CdHg₄Te₅ (R3m) by Stillinger-Weber (force field) => lowest q = 0 optical phonon frequency ν_opt (minus sign if imaginary) 22.50 cm^-1
AgBr₂Cu (P3m1) by DFT-PBE => lowest q = 0 optical phonon frequency ν_opt (minus sign if imaginary) 24.92 cm^-1
MgSnN₂ (magnesium tin nitride) (P3m1) by DFT-PBEsol => lowest q = 0 optical phonon frequency ν_opt (minus sign if imaginary) 125.5 cm^-1
MoTe₄W (Cm) by rVV10 => lowest q = 0 optical phonon frequency ν_opt (minus sign if imaginary) 68.35 cm^-1
HfN₂Ti₂Zr (Cmmm) by DFT-PBEsol => lowest q = 0 optical phonon frequency ν_opt (minus sign if imaginary) 57.14 cm^-1
As₂GaIn₂N (Imm2) by PET-OMAD-S (machine-learned potential) => lowest q = 0 optical phonon frequency ν_opt (minus sign if imaginary) 49.42 cm^-1
AlGaMn₂ (Pmmm) by PET-OMat-S (machine-learned potential) => lowest q = 0 optical phonon frequency ν_opt (minus sign if imaginary) 158.5 cm^-1
GePt₂Si (P2₁/m) by PET-OMAD-S (machine-learned potential) => lowest q = 0 optical phonon frequency ν_opt (minus sign if imaginary) 32.16 cm^-1